Computed values

DFT (r2SCAN) predicts that the La-Mg-Ir compound La6Mg23Ir (space group No. 225) has an absorptive part of the interband relative permittivity at 0.5 eV of 83, an absorptive part of the interband relative permittivity at 0.75 eV of 77, an absorptive part of the interband relative permittivity at 1 eV of 58, an absorptive part of the interband relative permittivity at 1.25 eV of 38, an absorptive part of the interband relative permittivity at 1.5 eV of 32 and an absorptive part of the interband relative permittivity at 2 eV of 19.

r2SCAN+rVV10 gives potassium vanadium phosphide (K6VP4) (space group No. 186) a formation energy of -0.53 eV per atom.

DFT (r2SCAN) predicts that the Mg-Pd-Al compound MgPd6Al (space group No. 123) has a reflectance at 450 nm of 62 %, a reflectance at 550 nm of 63 %, a reflectance at 633 nm of 61 % and a reflectance at 650 nm of 61 %.

r2SCAN+rVV10 gives MgCsSbS3 (space group No. 11) an energy offset between the first and second valence bands of 0.01 eV.

DFT (r2SCAN) predicts that the Sr-Au-In compound Sr4Au3In (space group No. 25) has a reflectance at 450 nm of 38 %, a reflectance at 550 nm of 52 %, a reflectance at 633 nm of 58 % and a reflectance at 650 nm of 60 %.

r2SCAN+rVV10 shifted to the HSE06 gap gives TlSbBr4 (space group No. 15) a refractive index n along [010] at λ = 589 nm of 2.24, a refractive index (589 nm, 13° from c) of 2.36 and a refractive index at 589 nm in a direction 14° from the a axis of 2.53.

hybrid DFT (HSE06) gives Ba2NF (space group No. 164) a computed electronic band gap of 2.48 eV.

r2SCAN+U shifted to the HSE06 gap gives manganese iron gallium oxide (MnFeGaO4) (space group No. 74) a refractive index extrapolated to infinite wavelength of 2.12, a high-frequency relative permittivity of 4.48, a real refractive index (589 nm) of 2.25, a birefringence in the long-wavelength limit of 0.018, a Δn at 589 nm of 0.046 and a direct optical absorption onset E_onset at 1 μm⁻¹ of 2.46 eV.

r2SCAN+rVV10 predicts that C8H8Br2CoN4 (space group I4122) has a shortest C–H bond length of 1.08 angstrom, a shortest C–N bond length of 1.34 angstrom, a shortest Co–N bond length of 2.17 angstrom and a shortest Co–Br bond length of 2.58 angstrom.

DFT (r2SCAN) gives the Zr-Rh-Zn compound Zr5RhZn4 (space group No. 123) an unscreened intraband plasma energy of 2.72 eV, a lowest unscreened intraband plasma energy over electric-field directions of 1.95 eV, a lowest plasmon energy of 15.16 eV, an αs (opaque sample) of 43 %, a visible transmittance T_vis at a film thickness of 10 nm of 20 % and a width of the photon-energy range with hyperbolic dispersion of 0.00 eV.

DFT (r2SCAN) gives GaNaGeO4 (space group No. 82) a r2SCAN band gap without spin-orbit coupling of 4.06 eV.

DFT (r2SCAN) gives Pd8Sn (space group I4/mmm) a volume-normalized absorption cross section of a small nanosphere in water (400–700 nm) of 19 μm²/μm³ and a volume-normalized absorption cross section of a small nanosphere in water (700–1350 nm) of 3.9 μm²/μm³.

DFT (r2SCAN) predicts that the Ba-Ni-Ga compound Ba3Ni2Ga9 (space group No. 71) has a shortest Ni–Ga bond length of 2.41 angstrom, a shortest Ga–Ga distance of 2.62 angstrom, a shortest Ba–Ga bond length of 3.32 angstrom and a shortest Ba–Ba distance of 3.63 angstrom.

r2SCAN+rVV10 predicts that C11H9N3O2S (space group No. 4) has an energy above the convex hull of 389 meV atom⁻¹, an atomisation energy per atom of 4.94 eV per atom and a density ρ of 1.49 g/cc.

r2SCAN+rVV10 predicts that potassium thallium dysprosium iodide (K2TlDyI6) (space group No. 146) (remark: 4f levels left out) has an energy above the convex hull of 39 meV atom⁻¹, a density ρ of 4.41 g/cc and a SOC-corrected formation energy of -1.410 eV per atom.

DFT (r2SCAN) gives the Nb-W compound Nb4W5 (space group No. 139) an absorptive part of the interband relative permittivity at 3 eV of 21 and an absorptive part of the interband relative permittivity at 5 eV of 24.

DFT (r2SCAN) predicts that quadruple perovskite Fe4CdCu3O12 has a mean combined spin moment of each Fe atom and the polarization it induces of 4.36 μ_B.

r2SCAN+rVV10 gives Rb3GeS3 (space group No. 12) a shortest Ge–S bond length of 2.23 angstrom and a shortest Rb–S bond length of 3.26 angstrom.

DFT (r2SCAN) predicts that SrN2O6 (space group No. 43) has a hole mass along the a-axis of 11 m0, a mh* along b of 20 m0 and an effective mass of holes in the c direction of 34 m0.

r2SCAN+U gives strontium cadmium cobalt fluoride (SrCdCoF6) (space group No. 163) an atomic volume of 15.4 Å³ per atom.

r2SCAN shifted to the HSE06 gap gives ErCdNpO6 (space group P42nm) a refractive index extrapolated to infinite wavelength of 2.16, a high-frequency relative permittivity of 4.67, a real refractive index (589 nm) of 2.26, a birefringence in the long-wavelength limit of 0.070, a Δn at 589 nm of 0.069 and an Abbe no. of 15.

DFT (r2SCAN) gives scandium oxide (ScO) (space group No. 176) a shear modulus μ of 37.4 GPa, a Young's modulus of 101 GPa, a Poisson's ratio of 0.35, a density ρ of 3.09 g/cc, a bulk modulus (K) of 111 GPa and a universal elastic anisotropy (AU) of 0.72.

DFT (r2SCAN) gives the Rh-In compound RhIn5 (space group No. 51) a principal component of the electric field gradient at the rhodium site of -2.34 ×10²¹ V/m² and an electric field gradient asymmetry η at the rhodium nucleus of 0.49.

r2SCAN+rVV10 gives SrCaMgSbAs (space group Cmc21) a principal component of the electric field gradient at the antimony site of -11.2 ×10²¹ V/m², an electric field gradient asymmetry η at the antimony nucleus of 0.92, an abs(CQ) for Sb of 148 MHz, a highest ν_NQR(Sb) of 39.5 MHz, a principal component of the electric field gradient at the arsenic site of -5.58 ×10²¹ V/m² and an electric field gradient asymmetry η at the arsenic nucleus of 0.42.